First-principles data

We ran r2SCAN+SOC on CoMn in P4/mmm (remark: not the ground state; doubtful: it includes the strain energy of another functional's geometry) and found that its total energy with respect to the CsCl structure type is 432.3 meV atom⁻¹. We ran PET-OMat-S (machine-learned potential) on EuHg in Pm-3m (started as Pnma) and found that its total energy with respect to the CsCl structure type is 0.00 meV atom⁻¹. When AlNi in Pmmn is calculated with optB88-vdW (remark: doubtful: it includes the strain energy of another functional's geometry), the total energy with respect to the CsCl structure type is 62.45 meV atom⁻¹. We ran HSE on NiV in Amm2 (remark: doubtful: it includes the strain energy of another functional's geometry) and found that its total energy with respect to the CsCl structure type is 207.6 meV atom⁻¹. We ran MACE-MPA-0 (machine-learned potential) on L10 FePd in P4/mmm and found that its total energy with respect to the CsCl structure type is -110.2 meV atom⁻¹. When CuTa in R-3m is calculated with HSE (remark: doubtful: it includes the strain energy of another functional's geometry), the total energy with respect to the CsCl structure type is 107.8 meV atom⁻¹. When PdIn in P6/mmm is calculated with WC (remark: doubtful: it includes the strain energy of another functional's geometry), the total energy with respect to the CsCl structure type is 22.03 meV atom⁻¹. When FeNi in R-3m is calculated with r²SCAN (remark: doubtful: it includes the strain energy of another functional's geometry), the total energy with respect to the CsCl structure type is -33.98 meV atom⁻¹. When BiTi in P63/mmc (input structure in space group P63/mmc) is calculated with optB88-vdW (remark: doubtful: it includes the strain energy of another functional's geometry), the total energy with respect to the CsCl structure type is -147.4 meV atom⁻¹.